Calculations on the aqueous cleavage of the Hf-O bond of HfF3-OSi(OH)3 (a cluster model of a silicate of Hf) by acid hydrolysis with H3O⁺ (3 further explicit waters, etchant at 1 mol/L, hydrolysis) with ωB97M-V/SMD//B3LYP-D4 (remark: this method missed its lab check; the change with temperature is unreliable; the metal has fewer neighbors than in many solids, so may react far more easily than its film; the metal may hold too few waters; ωB97M-V's barriers on metals are below measured ones; forms with a further bridge, which can be much lower, were left out) yield a Gibbs energy barrier at 80 °C (largest rise from the reactants or any minimum reached first) of 29.2 kJ/mol, a log10 of the Eyring rate per bond in s⁻¹ (80 °C, 1 mol/L of etchant) of 8.5, a Gibbs energy barrier at 160 °C (largest rise from the reactants or any minimum reached first) of 30.7 kJ/mol and a log10 of the Eyring rate per bond in s⁻¹ (160 °C, 1 mol/L of etchant) of 9.2.
With ωB97M-V/SMD//B3LYP-D4, we obtain for Si-O hydrolysis of Si(OH)3-OZr(OH)3 (Zr silicate cluster) aided by H3PO4(aq) (3 further explicit waters, etchant at 1 mol/L, associative path) (remark: this method missed its lab check; the change with temperature is unreliable; the metal has fewer neighbors than in many solids, so may react far more easily than its film; the metal may hold too few waters; forms with a further bridge, which can be much lower, were left out) a Gibbs energy barrier at 80 °C (largest rise from the reactants or any minimum reached first) of 87.5 kJ/mol, a log10 of the Eyring rate per bond in s⁻¹ (80 °C, 1 mol/L of etchant) of -0.1, a Gibbs energy barrier at 160 °C (largest rise from the reactants or any minimum reached first) of 90.1 kJ/mol and a log10 of the Eyring rate per bond in s⁻¹ (160 °C, 1 mol/L of etchant) of 2.1.
Calculations on the aqueous oxidation of the Ge-Ge bond of Ge(SiH3)2(OH)-GeH3 (a cluster model of SiGe) by peracetic acid (3 further explicit waters, etchant at 1 mol/L, one-step oxidation) with ωB97M-V/SMD//B3LYP-D4 (remark: this method missed its lab check; the change with temperature is unreliable; B3LYP-D4 and ωB97M-V disagree, so the saddle may be misplaced; probably too high, as this functional overestimates saddles with a long O-O bond; ωB97M-V's barriers for Ge and SiGe are far above those from measured etch rates) yield a Gibbs energy barrier at 80 °C (largest rise from the reactants or any minimum reached first) of 142.6 kJ/mol and a log10 of the Eyring rate per bond in s⁻¹ (80 °C, 1 mol/L of etchant) of -8.2.
Calculations on the aqueous cleavage of the Si-Si bond of SiH(OSiH3)(SiH3)-SiH3 (a cluster model of silicon's native oxide) by OH⁻ (3 further explicit waters, etchant at 1 mol/L, associative path) with ωB97M-V/SMD//B3LYP-D4 (remark: this method missed its lab check; the change with temperature is unreliable; rough, as its top isn't a saddle) yield a Gibbs energy barrier at 80 °C (largest rise from the reactants or any minimum reached first) of 44.0 kJ/mol and a log10 of the Eyring rate per bond in s⁻¹ (80 °C, 1 mol/L of etchant) of 6.4.
Calculations on SiH2(SiH3)-H + F⁻ (aqueous Si-H cleavage, Si cluster model) (3 further explicit waters, etchant at 1 mol/L, associative path) with ωB97M-V/SMD//B3LYP-D4 (remark: this method missed its lab check; the change with temperature is unreliable) yield a Gibbs energy barrier at 80 °C (largest rise from the reactants or any minimum reached first) of 123.6 kJ/mol and a log10 of the Eyring rate per bond in s⁻¹ (80 °C, 1 mol/L of etchant) of -5.4.
With ωB97M-V/SMD//B3LYP-D4, we obtain for the cleavage of the Si–H bond in the SiGe cluster model SiH2(GeH3)-H by aqueous F⁻ (3 further explicit waters, etchant at 1 mol/L, associative path) (remark: this method missed its lab check; the change with temperature is unreliable) a Gibbs energy barrier at 80 °C (largest rise from the reactants or any minimum reached first) of 125.8 kJ/mol and a log10 of the Eyring rate per bond in s⁻¹ (80 °C, 1 mol/L of etchant) of -5.7.
With ωB97M-V/SMD//B3LYP-D4, we obtain for water attack on cluster-modeled SiGe (SiH2(OH)-Ge(SiH3)3) with Si-Ge bond rupture in aqueous solution (3 further explicit waters, in pure water, associative path) (remark: this method missed its lab check; the change with temperature is unreliable; ωB97M-V's barriers for Ge and SiGe are far above those from measured etch rates) a Gibbs energy barrier at 80 °C (largest rise from the reactants or any minimum reached first) of 63.3 kJ/mol, a log10 of the Eyring rate per bond in s⁻¹ (80 °C, in pure water) of 3.5, a Gibbs energy barrier at 160 °C (largest rise from the reactants or any minimum reached first) of 75.3 kJ/mol and a log10 of the Eyring rate per bond in s⁻¹ (160 °C, in pure water) of 3.9.
With ωB97M-V/SMD//B3LYP-D4, we obtain for the aqueous cleavage of the Si-O bond of Si(CH3)3-OSi(OH)3 (a cluster model of a silylated oxide or low-k film) by water (3 further explicit waters, in pure water, direct path with no adduct) (remark: this method missed its lab check; the change with temperature is unreliable) a Gibbs energy barrier at 80 °C (largest rise from the reactants or any minimum reached first) of 153.4 kJ/mol, a log10 of the Eyring rate per bond in s⁻¹ (80 °C, in pure water) of -9.8, a Gibbs energy barrier at 160 °C (largest rise from the reactants or any minimum reached first) of 166.4 kJ/mol and a log10 of the Eyring rate per bond in s⁻¹ (160 °C, in pure water) of -7.1.
With ωB97M-V/SMD//B3LYP-D4, we obtain for Si-C bond scission in SiF3-CH3 (low-k SiCOH cluster model) by aqueous F⁻ in the presence of NH4⁺ (3 further explicit waters, etchant at 1 mol/L, its parts already together, associative path) (remark: this method missed its lab check; the change with temperature is unreliable) a Gibbs energy barrier at 80 °C (largest rise from the reactants or any minimum reached first) of 132.1 kJ/mol and a log10 of the Eyring rate per bond in s⁻¹ (80 °C, 1 mol/L of preassociated etchant) of -6.7.
Calculations on the aqueous cleavage of the Si-H bond of Si(SiH3)3-H (a cluster model of silicon) by water (helped by ethylenediamine) (3 further explicit waters, etchant at 1 mol/L, associative path) with ωB97M-V/SMD//B3LYP-D4 (remark: this method missed its lab check; the change with temperature is unreliable) yield a Gibbs energy barrier at 80 °C (largest rise from the reactants or any minimum reached first) of 100.6 kJ/mol and a log10 of the Eyring rate per bond in s⁻¹ (80 °C, 1 mol/L of etchant) of -2.0.
Calculations on the aqueous cleavage of the Si-O bond of Si(CH3)2(OH)-OSiH3 (a cluster model of a low-k organosilicate) by HF (3 further explicit waters, etchant at 1 mol/L, associative path) with ωB97M-V/SMD//B3LYP-D4 (remark: this method missed its lab check; the change with temperature is unreliable) yield a Gibbs energy barrier at 80 °C (largest rise from the reactants or any minimum reached first) of 92.6 kJ/mol and a log10 of the Eyring rate per bond in s⁻¹ (80 °C, 1 mol/L of etchant) of -0.8.
Calculations on the aqueous Si(CH3)3-NHSiH3 + HF reaction (Si–N cleavage, SiCN cluster model) (3 further explicit waters, etchant at 1 mol/L, associative path) with ωB97M-V/SMD//B3LYP-D4 (remark: this method missed its lab check; the change with temperature is unreliable; ωB97M-V's Si-N barriers are far below those from measured etch rates) yield a Gibbs energy barrier at 80 °C (largest rise from the reactants or any minimum reached first) of 50.2 kJ/mol and a log10 of the Eyring rate per bond in s⁻¹ (80 °C, 1 mol/L of etchant) of 5.4.